First-principles data

SrY$_{4}$Pt$_{4}$ in C2/m, No. 12 by DFT-r2SCAN -> mean distance from Y to its 4 nearest neighbours 2.931 Å, mean distance from Sr to its 4 nearest neighbours 3.179 Å